V4WRu5 [P4/mmm]; r2SCAN; average Bader volume of V: 9.0 Å³; average Bader volume of W: 15.5 Å³; average Bader volume of Ru: 17.0 Å³
C8H7Cl2NO [P21/c]; r2SCAN+rVV10; average Bader volume of C: 9.5 Å³; average Bader volume of H: 5.5 Å³; average Bader volume of O: 16.4 Å³; average Bader volume of N: 13.2 Å³; average Bader volume of Cl: 29.1 Å³
Ag2MgGeSe4 [I-4]; r2SCAN+rVV10; average Bader volume of Ag: 23.6 Å³; average Bader volume of Mg: 6.8 Å³; average Bader volume of Ge: 15.9 Å³; average Bader volume of Se: 33.4 Å³
BaAlF5 [P21/c]; r2SCAN; average Bader volume of Ba: 23.5 Å³; average Bader volume of Al: 3.0 Å³; average Bader volume of F: 13.7 Å³
Nb2MoCr [P4/mmm]; r2SCAN; average Bader volume of Nb: 15.6 Å³; average Bader volume of Mo: 17.9 Å³; average Bader volume of Cr: 14.5 Å³
Rb2LiCuCl4 [Fddd]; r2SCAN+rVV10; average Bader volume of Rb: 28.3 Å³; average Bader volume of Li: 3.4 Å³; average Bader volume of Cu: 14.7 Å³; average Bader volume of Cl: 33.0 Å³
Ac4Bi2N2S [C2/m]; r2SCAN+rVV10; average Bader volume of Bi: 49.9 Å³; average Bader volume of Ac: 27.1 Å³; average Bader volume of N: 18.7 Å³; average Bader volume of S: 27.5 Å³
Cs4Th2(P2S6)3 [P-1]; r2SCAN+rVV10; average Bader volume of Cs: 38.0 Å³; average Bader volume of Th: 20.5 Å³; average Bader volume of P: 10.8 Å³; average Bader volume of S: 30.1 Å³
Sc2HfRu3 [P-3m1]; r2SCAN; average Bader volume of Sc: 9.9 Å³; average Bader volume of Hf: 13.2 Å³; average Bader volume of Ru: 21.8 Å³
MgGaAl2 [P4/mmm]; r2SCAN; average Bader volume of Mg: 5.9 Å³; average Bader volume of Ga: 24.1 Å³; average Bader volume of Al: 19.4 Å³
BiSbS3 [Pnma]; r2SCAN+rVV10; average Bader volume of Bi: 23.1 Å³; average Bader volume of Sb: 22.7 Å³; average Bader volume of S: 29.1 Å³
Rh3Ga2Al2 [R-3m]; r2SCAN; average Bader volume of Rh: 21.0 Å³; average Bader volume of Ga: 14.1 Å³; average Bader volume of Al: 5.8 Å³